PBEsol gives the (10-10) face of rhombohedral scandium iridium oxide Sc3IrO (R-3c) (slab thickness = 3.5 Å) a work function of 2.93 eV.
r²SCAN predicts that the (100) face of tetragonal intermetallic YPtAu2 (I4/mmm) (slab thickness = 6.1 Å) has a work function of 4.47 eV.
PBEsol gives the (100) surface of V4Ru4Ir5 (I4/m) (9.7 Å film) a work function of 4.62 eV.
LDA gives a thin film exposing the (100) face of barium copper germanide BaCuGe3 (roughly 9 angstroms thick, using the ordered phase's crystallographic axes) a work function of 3.82 eV.
HSE06 predicts that the (10-11) face of rhombohedral dibarium nitride (R-3m) (slab thickness = 10.1 Å) has a work function of 1.95 eV.
PBEsol predicts that a thin film exposing the (001) face of scandium tantalum niobium germanide Sc2TaNbGe2 (roughly 15 Å in thickness, outermost Sc sites occupied by Hf) has a work function of 3.17 eV.
HSE06 gives the (100) face of orthorhombic nickel diselenide (slab thickness = 9.7 Å) a work function of 5.19 eV.
LDA predicts that the (11-20) surface of PdNi3 (R-3m) (5.1 Å film) has a work function of 4.66 eV.
PBEsol gives the (100) face of orthorhombic zirconium tantalum carbide ZrTa2C (Cmmm) (slab thickness = 9.6 Å) a work function of 4.44 eV.
vdW-DF-cx gives a thin film exposing the (010) face of intermetallic LaCo2Zn5 (film thickness ~7 Å, plane indexed on the ordered lattice, Cd replacing the outermost Zn atoms) a work function of 4.00 eV.
r²SCAN predicts that a thin film exposing the (10-11) face of intermetallic Mg8Ag6Sn (roughly 13 angstroms thick, using the ordered phase's crystallographic axes) has a work function of 4.03 eV.
HSE12s gives the (110) face of tetragonal intermetallic Ti5In4Al (P4/mmm) (slab thickness = 8.3 Å) a work function of 4.21 eV.
HISS predicts that the (11-20) face of trigonal strontium lanthanum platinum phosphide SrLaPt2P2 (P-3m1) (slab thickness = 6.2 Å) (remark: doubtful) has a work function of 3.79 eV.
PBEsol predicts that a thin film exposing the (010) face of hafnium oxide Hf4O (around 14 Å in thickness) has a work function of 3.49 eV.
r²SCAN gives the (11-20) face of rhombohedral intermetallic Ni3Fe (R-3m) (slab thickness = 4.9 Å) a work function of 4.27 eV.
r²SCAN+rVV10 predicts that the (10-10) face of trigonal intermetallic Sr2Ni3 (P-3m1) (slab thickness = 14.0 Å) has a work function of 2.90 eV.